Simulation summary

ZrTiSn2Se8 [P2] by HSE03 -> calculated bandgap energy 0.45 eV
Li2SeI6 [R-3], free-standing 2D crystal, thickness of 3 layers by rVV10 -> calculated bandgap energy 1.38 eV
PtBiS [P213] by HSEsol+SOC -> calculated bandgap energy 0.00 eV
gamma-H4NBr [P4/nmm], sheet, 1 layer by mBEEF -> calculated bandgap energy 5.36 eV